{"formula": "β-Ga2O3", "sg": "C2/m", "case": "Be on Ga's site next to interstitial Li, charge 0, at a 4-fold site of Ga, Cs symmetry", "xc": "r2SCAN", "mean distance from Be to 3 O neighbours (for the defect's Be) [Å]": 1.566, "bond length Li-O (the shortest at the defect) [Å]": 1.775, "net spin moment [μB]": 0}